formula; symmetry; system; experiment; method; remark; result
rhombohedral Na₂LiRhCl₆; #146; +1.6% uniaxial strain along [0001]; -; DFT-PBEsol; without LO-TO splitting; highest phonon wavenumber at q = 0 (without LO–TO splitting) 331 cm⁻¹
rhombohedral BaPdZn₂; #160; -; -; DFT-r2SCAN; -; "in-plane ρ_0 × λ (⊥ c) 11.45 10⁻¹⁶ Ω m²; ρλ along the c-axis 22.25 10⁻¹⁶ Ω m²"
alpha-quartz SiO2; P3221; at 4 GPa; "SiO2 (quartz, P3121) at ambient pressure: thermal conductivity 7.1 W/(m K) (polycrystal, 298 K), thermal conductivity 12 W/(m K) (along c, normal conditions); SiO2 (α-quartz, P3121) at ambient pressure: thermal conductivity 6.8 W/(m K) (single crystal, in the basal plane, 273 K)"; DFT-PBEsol; -; "minimum optical phonon frequency ω_min at the Γ point (imaginary modes negative) 140.8 cm⁻¹; average lattice thermal conductivity at 300 K 10.04 W/m-K; lattice thermal conductivity perpendicular to the c axis at 300 K 6.979 W/m-K; lattice contribution to the c-axis thermal conductivity at 300 K 16.15 W/m-K; isotropic average of the lattice thermal conductivity tensor at 300 K in the absence of isotopic disorder 10.06 W/m-K"
monoclinic Sn₃SeTeS; #5; -; -; HISS; doubtful: the cell and its end members may not have kept one structure; E_mix (ref. Sn₃SeTe₂ and Sn₃SeS₂, both Immm) 11.04 meV atom⁻¹